Simulation summary

Compound; Space group; System; Theory; Residual Al vacancy count; Residual Sb vacancy count; Final N_int + N_off-site + N_antisite; Number of same-species replacements; Final PKA displacement [Å]
AlSb; F-43m, No. 216; lattice Al atom given an initial recoil energy, one 7.57 eV recoil event along [0.34 0.92 -1] in a 144-atom cell at 0 K, 4-fold coordinated by Sb, launched 49° from the vector to a bonded neighbour, initial line of flight passing 1.1 Å from the Al atom 4.2 Å ahead; r2SCAN molecular dynamics; 1; 0.00; 1; 0.00; 5.2